Simulation summary

SrAu2Zn in R-3m was studied in vdW-DF-cx (remark: without LO-TO splitting), where its highest zone-center phonon equals 176 cm-1.
Mg$_{3}$TaNb$_{2}$N$_{6}$ in C2/m, monoclinic was studied in TM (remark: doubtful: it includes the strain energy of another functional's geometry), where its formation energy equals -1.16 eV/atom.